First-principles data

SnGe3 [#156] by LAK -> volume 27.5 Å³/atom
beta-MoSi2 [P6222], +3% biaxial strain in the (0001) plane, other dimensions held by PET-OMat-S (machine-learned potential) -> energy relative to the unstrained cell 30.75 meV/atom, mean in-plane stress, positive in tension 11.15 GPa
Li4NiF7 [#216] by PBE -> energy of formation -2.48 eV/atom
Sn3Si [#187] by PET-MAD-S 1.6 (machine-learned potential) -> energy of formation 0.11 eV/atom
Ga5P2As2Sb [Cm], -3% biaxial strain in the (001) plane by GLLB-SC -> calculated band gap 0.86 eV
TaWRe [Amm2] by PBEsol -> density of states within about 0.2 eV of the Fermi level 0.504 states/eV per atom
Sr4SSe3 [#166] by PBE -> volume 30.4 Å³/atom
zinc-blende CdTe [F-43m], +1% biaxial strain in the (110) plane by PBEsol -> calculated band gap 0.55 eV; vs experimental value: unstrained CdTe (cubic, F-43m): band gap = 1.44 eV (direct)
NbMoPt6 [#187] by PBEsol -> density of states within about 0.2 eV of the Fermi level 0.586 states/eV per atom
Cu2MnGaSe4 [#82], +1% uniaxial strain along [001], other dimensions held by PBEsol -> density of states within about 0.2 eV of the Fermi level 0.316 states/eV per atom, spin polarisation near the Fermi level 99.85 %, largest spin moment on one atom 3.835 μB, energy relative to the unstrained cell 0.505 meV/atom, uniaxial stress, positive in tension 0.881 GPa
Al2SbAs [#115] by PBE (remark: doubtful) -> static permittivity 13.1
Ga2AlNSb2 [#119], +1% biaxial strain in the (110) plane by PBE -> volume 23.1 Å³/atom